Within SevenNet-0 (machine-learned potential), Al substituting for Fe in ZrFe4Au (space group F-43m) (1 in 16) is found to have a ΔE_sub of -1.08 eV.
Within DFT-r2SCAN, a (110) slab of mercuric fluoride (HgF2) (space group Fm-3m) (3.9 Å film) is found to have an electron affinity χ of 5.87 eV.
Within rVV10, a sheet of WSnS4 (space group Cm) (3 layers) is found to have a cleavage energy Ecl of 0.42 J m-2.
Hf replacing Nb (Hf(Nb)) in Ba3SrNb2O9 (space group P-3m1) (1 in 4) was studied in PET-OMat-S (machine-learned potential), where its ΔE_sub equals -0.39 eV.
Neutral Y on the Na site (Y(Na)) in NaYCoWO6 (space group P21) (40-atom cell) was studied in DFT-r2SCAN, where its total magnetic moment per cell equals 10 μB and its largest atomic spin magnetic moment equals 2.469 μB.
P replacing N (P(N)) (next to 5 Ti and 1 Zr) in ordered Zr0.2Ti0.8N (space group I4/m) (1 in 15) was studied in DFT (LDA) (remark: doubtful: it includes the strain energy of another functional's geometry), where its ΔE_sub equals 4.15 eV.
A neutral Zr vacancy (V(Zr)) (12-fold site) in Zr4O (space group Pm-3m) (40-atom cell) was studied in DFT-r2SCAN, where its mean density of states in a window of roughly ±0.4 eV centred on EF equals 0.784 states/eV per atom.
Within DFT-r2SCAN, NbPd5Ag2 (space group Fmmm) is found to have a length of lattice vector a of 5.651 Å, a lattice parameter b of 5.652 Å, a unit cell dimension c of 15.72 Å, a density of 11.13 g/cm³, a mean nearest-neighbor separation of 2.757 Å and an avg. distance from Nb to its 12 NNs of 2.765 Å.